gas-phase oxidative addition of H2S to NiCl2 to form NiH(SH)Cl2 | ωB97X-D3(BJ) | q_Hirshfeld(Ni) in the first reactant 0.41 e | d(S–H) of the reacting bond in the second reactant 1.34 Å | Mayer bond order (MBO) of the reactive S–H bond in the second reactant 0.99 | Hirshfeld atomic charge q(S) in the second reactant -0.13 e